DFT results

unsupported (001) nanosheet comprising 6 cationic layers of orthorhombic Pbcn-Hf₀.₅Zr₀.₅O₂, indices based on a 5.0 × 5.7 × 5.2 Å unit cell, layered Hf/Zr ordering, 1 adsorbed H₂O per face, 28 Å² surface cell | HSE06 on r2SCAN+rVV10 geometries (remark: this method missed its lab check; sensitive to the arrangement of H; the k-mesh can miss a band edge) | ionisation energy (from the bulk band edge, mean of both faces): 7.40 eV